* V8Co [No. 139]: MEAM (force field) lowest zone-center optical phonon frequency (negative if imaginary) 114.6 cm⁻¹